DFT results

HfZrGa6 in P4/mmm, neutral antisite Hf on the Ga sublattice (next to 8 Ga and 4 Zr), 32-atom supercell, referenced to the pure elements / GGA-PBEsol / formation energy 0.09 eV
(010)-oriented TlHfS2Cl surface in P2_1/m, 12.8 Å thick film / MS1 (remark: doubtful: it includes the strain energy of another functional's geometry) / γ_surf 0.32 J m-2
CaAuZn2 in Cmcm, (010) surface, 9.9 Å film / BEEF-vdW (remark: doubtful: it includes the strain energy of another functional's geometry) / γ_surf 0.73 J m-2
Lu2CAt2 in P-3m1, sheet, 2 layers / rVV10 / valence band maximum below the vacuum level 4.36 eV
(110)-oriented Ti2RhS4 surface in C2/m, 9.7 Å thick film / r²SCAN / γ_surf 0.79 J m-2
Y3TiFe8 in Cm, Al at the Fe position (site 2 of 4), sublattice concentration 1/24 / PET-OMat-S (machine-learned potential) / substitution energy E_sub -0.55 eV
Hf2Ni2AlSb in I-42d / PET-OMat-S (machine-learned potential) / polycrystalline shear modulus in the Voigt-Reuss-Hill approximation 79.36 GPa / VRH Young's modulus 196.9 GPa / elastic constant C11 250.6 GPa / elastic constant C12 67.19 GPa / elastic constant C13 64.64 GPa / elastic constant C33 245.3 GPa
Ba6Ag5Ga in C2/m, neutral Ag vacancy (site 3 of 3), 24-atom supercell, referenced to the pure elements / GGA-PBEsol / formation energy 0.44 eV
MgZnO2 in P-4m2 / HSE / calculated widest DOS gap near the Fermi level EF 3.435 eV / calculated energy gap between occupied and unoccupied states 3.435 eV [experiment: Mg0.5Zn0.5O (alloy): band gap = 4.5 eV (film)]
Sr2Ca2SbBiO in I4mm / GGA-PBEsol / lowest zone-center optical phonon frequency (negative if imaginary) 63.17 cm^-1
Zr7C3N4 in Cm, neutral Zr vacancy (site 1 of 7), 42 atoms per supercell / r²SCAN / avg. 1NN radial relaxation around the defect (+ outward, − inward) 0.145 Å / displacement d_max of the most displaced host atom 0.166 Å
zinc-blende ZnSe in F-43m, Ni at the Zn position, dopant: Ni, 12.5% / AK13 / net magnetic moment of the simulation cell (spin only) 2 Bohr magnetons / largest atomic spin magnetic moment 1.313 Bohr magnetons